1. *SiH2(CH3)2 → *SiH(CH3)2 + *H over Ir(111): r²SCAN+rVV10//rev-vdW-DF2 (remark: the same calculation in rev-vdW-DF2 missed its lab check; it probably has a faster way to split; no saddle, as the path falls straight to the products; a reactant or product has no intact minimum) energy of the proposed path's top relative to the gas-phase reactant -0.44 eV
2. the reaction BH2Br* → BH2* + Br* on Mo(111): optB88-vdW//rev-vdW-DF2 (remark: the same calculation in rev-vdW-DF2 missed its lab check; no saddle, as the path falls straight to the products; a reactant or product has no intact minimum) energy of the proposed path's top relative to the gas-phase reactant -2.29 eV
3. *SiH3CH3 → *SiH2CH3 + *H over Ru(0001): r²SCAN+rVV10//rev-vdW-DF2 (remark: the same calculation in rev-vdW-DF2 missed its lab check; it probably has a faster way to split; no saddle was found on the path; a reactant or product has no intact minimum) energy of the proposed path's top relative to the gas-phase reactant -2.84 eV
4. the reaction RhCl(PF3)2* → RhCl(PF3)* + PF3* on Rh(111) precovered with 2.5 Cl per nm², 1.57 nm² cell: RPBE//rev-vdW-DF2 (remark: no saddle, as the path falls straight to the products) energy of the proposed path's top relative to the gas-phase reactant -1.35 eV